DFT results

| formula | symmetry | system | theory | result |
|---|---|---|---|---|
| La4As3Te | Cmmm | - | DFT-r2SCAN | mean atomic volume 30.8 Å^3/atom |
| Pd$_{2}$LaP$_{2}$ | I4/mmm, tetragonal | element: Pd | r2SCAN, initial state alone | mean initial-state Pd 3d5/2 core-level binding energy 335.85 eV; span of 3d5/2 core-level energies over all palladium sites without final-state effects 0.00 eV |